[DFT (PBEsol)] A15 V3Pd: K0 = 216 GPa
[DFT (PBEsol)] MgGeBi2 (I-42d): K0 = 36 GPa
[MACE-MPA-0 (machine-learned potential)] ordered InAs0.4Sb0.6 (R-3m): K0 = 50 GPa
[DFT (PBEsol)] KRhSSe (R3m): K0 = 64 GPa
[r2SCAN meta-GGA] ordered BaSe0.5Te0.5 (R-3m): K0 = 35 GPa
[PET-OMat-S+D3(BJ) (machine-learned potential)] FeRu3Ga12 (Amm2): K0 = 113 GPa
[PET-MAD-S 1.6 (machine-learned potential)] Sn2Pb3Se6 (C2): K0 = 28 GPa
[DFT (PBEsol)] zirconium(IV) oxide (P4_2/nmc): K0 = 191 GPa; vs expt.: ZrO2 (ZrO2 type, 7-coordinated, P21/c): bulk modulus = 210 GPa